DFT results

With DFT-PBEsol, we obtain for a slab cut parallel to the (100) plane of MgLaY (about 8 Å thick, with zinc in place of the outermost magnesium) an average nearest-neighbour interatomic distance of 3.133 angstrom, a z_max − z_min of the atomic positions of 5.551 angstrom and a distance from a substituted site to the nearest host atom in the film of 2.910 angstrom.